According to DFT (r2SCAN), Ti3Os4Si [No. 229] (element: Si) has a surface energy of the most stable facet and termination of 2.55 J/m^2 and a proportion of silicon on the lowest-energy crystal face as viewed from above of 50 %.
At the r2SCAN+rVV10 level, NH4Mo5S10·2NH3 [No. 6] shows a surface energy of the most stable facet and termination of 0.13 J/m^2 and a work function of the most stable termination of the lowest-energy surface of 1.97 eV.